[r2SCAN + spin-orbit coupling] I6KMnSb (space group P312): orbital moments (spins along [0 1 0.12], Mn) = 0.028 μB, orbital moments (spins along [210], Mn) = 0.028 μB